DFT results

When a Ga atom (bonded to 4 O; 3.25 Å from the defect) at an O vacancy (charge +2; the missing O was bonded to 2 In and 1 Zn; nearest metals Zn at 2.0 Å, In at 2.0 Å, In at 2.6 Å, Ga at 3.1 Å and Ga at 3.2 Å) in melt-quenched amorphous InGaZnO4 (quench rate 270 K/ps) is calculated with LAK on r2SCAN geometries (remark: such values missed their lab check; a learned potential made the glass), the C_Q (e²qQ/h) of ⁷¹Ga is 21.4 MHz. When a Ga atom (bonded to 4 O; 2.78 Å from the defect) at an O vacancy holding two H (charge 0; as two H on metals; the missing O was bonded to 1 In, 1 Ga and 2 Zn; nearest metals Zn at 1.9 Å, Ga at 1.9 Å, Zn at 2.2 Å, In at 2.8 Å and Ga at 3.4 Å) in a-InGaZnO (In:Ga:Zn = 3:1:2) is calculated with DFT-r2SCAN (remark: such values missed their lab check; a learned potential made the glass), the C_Q (e²qQ/h) of ⁷¹Ga is 20.9 MHz and the asymmetry parameter η of the electric field gradient tensor is 0.45. When a Ga atom (bonded to 4 O; 3.23 Å from the defect) at interstitial H (charge -1; as a hydroxyl; nearest metals Ga at 2.4 Å, Ga at 2.4 Å, Ga at 2.6 Å, In at 2.9 Å and In at 3.1 Å) in a-In-Ga-O (cation ratio In:Ga = 1:1) is calculated with HSE06 on r2SCAN geometries (remark: such values missed their lab check; a learned potential made the glass; it may ionize in a larger cell; metals trap two of the electrons, and in HSE06 such forms are almost never as stable as charge +1; includes a lasting rearrangement of the glass), the C_Q (e²qQ/h) of ⁷¹Ga is 42.8 MHz. We ran LAK on r2SCAN geometries on a Ga atom (bonded to 4 O at 1.85 to 1.90 Å) (the higher in coupling of 2 such) in amorphous Ga2O3 (undefected host, quenched structure no. 2) (remark: such values missed their lab check; a learned potential made the glass; the sign means little, as η is near 1) and found that its C_Q (e²qQ/h) of ⁷¹Ga is 17.0 MHz. We ran LAK on r2SCAN geometries on a Ga atom (bonded to 4 O; to 5 O without the defect; 2.50 Å from the defect) at an O vacancy (charge +2; the missing O was bonded to 2 Ga and 1 Zn; nearest metals Zn at 2.0 Å, Ga at 2.2 Å, Ga at 2.3 Å, Ga at 2.5 Å and Ga at 3.3 Å) in a-InGaZnO (In:Ga:Zn = 2:1:1) (remark: such values missed their lab check; a learned potential made the glass) and found that its C_Q (e²qQ/h) of ⁷¹Ga is 23.9 MHz. When a Ga atom (bonded to 4 O; 3.91 Å from the defect) at interstitial H (charge -1; as a hydroxyl; nearest metals Zn at 2.4 Å, Zn at 2.6 Å, Zn at 2.6 Å, Ga at 2.7 Å and In at 2.7 Å) in a-InGaZnO (In:Ga:Zn = 1:1:4) is calculated with HSE06 on r2SCAN geometries (remark: such values missed their lab check; a learned potential made the glass; the structure isn't a minimum in HSE06; it may ionize in a larger cell; metals trap two of the electrons, and in HSE06 such forms are almost never as stable as charge +1; the sign means little, as η is near 1), the C_Q (e²qQ/h) of ⁷¹Ga is 10.5 MHz. We ran DFT-r2SCAN on a Ga atom (bonded to 5 O at 1.86 to 2.33 Å) in a-InGaZnO (In:Ga:Zn = 2:1:3) (undefected host, quenched structure no. 1) (remark: such values missed their lab check; a learned potential made the glass) and found that its C_Q (e²qQ/h) of ⁷¹Ga is -16.5 MHz and its asymmetry parameter η of the electric field gradient tensor is 0.80.